compound & space group & system & functional & result \\
\hline
ordered Zn$_{0.375}$Cd$_{0.625}$S & Pm, no. 6 & - & Stillinger-Weber (force field) & atomic volume 22.8 Å³/atom \\
Cu$_{3}$In$_{2}$ & Fddd, no. 70 & - & DFT-r2SCAN & calculated E$_{g}$ 0.00 eV \\
In$_{3}$Al$_{2}$P$_{2}$N$_{2}$As & Pm, no. 6 & [001] axis strained uniaxially by +3% & DFT-r2SCAN & atomic volume 19.8 Å³/atom \\
Ba$_{2}$HgAs$_{2}$ & Cmc2$_{1}$, no. 36 & - & PET-OMat-S (machine-learned potential) & formation energy from the elements -0.87 eV/atom \\